When defect chalcopyrite CdIn$_2$Te$_4$ is calculated with a thermal average over PBEsol's bands (fitted to HSE06's, with spin-orbit coupling), the n-type conductivity effective mass from HSE06 bands is 0.146 m0. We ran a thermal average over PBEsol's bands (fitted to HSE06's) on HoAlO3 in Pnma and found that its n-type conductivity effective mass from HSE06 bands is 1.737 m0. We ran a thermal average over PBEsol's bands (fitted to HSE06's) on Li$_2$BaSnTe$_4$ in I$\bar{4}$2m and found that its n-type conductivity effective mass from HSE06 bands is 0.339 m0. We ran a thermal average over PBEsol's bands (fitted to HSE06's) on KZnP in P6$_3$/mmc and found that its n-type conductivity effective mass from HSE06 bands is 0.220 m0. We ran a thermal average over PBEsol's bands (fitted to HSE06's, with spin-orbit coupling) on AgCd2AlTe4 in I-4 (carriers: electrons) and found that its n-type conductivity effective mass from HSE06 bands is 0.127 m0. When Zn2SeS in P-4m2 is calculated with a thermal average over PBEsol's bands (fitted to HSE06's), the n-type conductivity effective mass from HSE06 bands is 0.178 m0. When Al2GeSe in I-42d is calculated with a thermal average over PBEsol's bands (fitted to HSE06's), the n-type conductivity effective mass from HSE06 bands is 0.427 m0. We ran a thermal average over PBEsol's bands (fitted to HSE06's) on CuCdAlS$_3$ in C222$_1$ (carriers: electrons) and found that its n-type conductivity effective mass from HSE06 bands is 0.234 m0. We ran a thermal average over PBEsol's bands (fitted to HSE06's) on DyGaO3 in Pnma and found that its n-type conductivity effective mass from HSE06 bands is 0.433 m0. We ran a thermal average over PBEsol's bands (fitted to HSE06's, with spin-orbit coupling) on AgMg$_2$InTe$_4$ in I$\bar{4}$2m and found that its n-type conductivity effective mass from HSE06 bands is 0.171 m0. We ran a thermal average over PBEsol's bands (fitted to HSE06's) on SrTiN2 in P4/nmm and found that its n-type conductivity effective mass from HSE06 bands is 0.298 m0. When MgBeSe$_2$ in I$\bar{4}$2d is calculated with a thermal average over PBEsol's bands (fitted to HSE06's), the n-type conductivity effective mass from HSE06 bands is 0.389 m0. We ran a thermal average over PBEsol's bands (fitted to HSE06's) on CaZn$_2$As$_2$ in P$\bar{3}$m1 and found that its n-type conductivity effective mass from HSE06 bands is 0.247 m0. When wurtzite BeO in P63mc (carriers: electrons) is calculated with a thermal average over PBEsol's bands (fitted to HSE06's), the n-type conductivity effective mass from HSE06 bands is 0.594 m0. We ran a thermal average over PBEsol's bands (fitted to HSE06's, with spin-orbit coupling) on ordered Mg$_{0.25}$Zn$_{0.75}$Te in I$\bar{4}$2m and found that its n-type conductivity effective mass from HSE06 bands is 0.147 m0. We ran a thermal average over PBEsol's bands (fitted to HSE06's, with spin-orbit coupling) on AlSb in F-43m and found that its n-type conductivity effective mass from HSE06 bands is 0.349 m0. When BaS3 in P-421m is calculated with a thermal average over PBEsol's bands (fitted to HSE06's), the n-type conductivity effective mass from HSE06 bands is 0.738 m0. We ran a thermal average over PBEsol's bands (fitted to HSE06's, with spin-orbit coupling) on CuGa$_3$P$_2$Se$_2$ in P$\bar{4}$m2 and found that its n-type conductivity effective mass from HSE06 bands is 0.166 m0. We ran a thermal average over PBEsol's bands (fitted to HSE06's) on RbNa$_2$NbO$_4$ in I$\bar{4}$2m and found that its n-type conductivity effective mass from HSE06 bands is 0.650 m0. We ran a thermal average over PBEsol's bands (fitted to HSE06's) on Cs$_2$RbErO$_3$ in C2/m and found that its n-type conductivity effective mass from HSE06 bands is 0.462 m0. We ran a thermal average over PBEsol's bands (fitted to HSE06's, with spin-orbit coupling) on CaIr$_2$P$_2$ in P3$_2$21 and found that its n-type conductivity effective mass from HSE06 bands is 0.914 m0 and its hole conductivity effective mass (HSE06 bands) is 1.021 m0. We ran a thermal average over PBEsol's bands (fitted to HSE06's) on NaZnP in P4/nmm and found that its n-type conductivity effective mass from HSE06 bands is 0.286 m0. We ran a thermal average over PBEsol's bands (fitted to HSE06's) on ZnAlAsS in R3m and found that its n-type conductivity effective mass from HSE06 bands is 0.211 m0. We ran a thermal average over PBEsol's bands (fitted to HSE06's) on CuZn$_2$AlTe$_4$ in I$\bar{4}$2m and found that its n-type conductivity effective mass from HSE06 bands is 0.144 m0.